formula & symmetry & functional & mean Ta-site bond distance (CN = 14) [angstrom] \\
\hline
ZrTi$_{2}$Ta$_{6}$ & No. 12 & DFT-PBEsol & 3.038 \\